Calculated properties

formula & space group & method & formation energy per atom [eV atom⁻¹] \\
\hline
Ni10SiGe & P-1 & DFT-PBEsol & -0.26 \\
SnGe$_{5}$ & Imm2 & rSCAN & 0.03 \\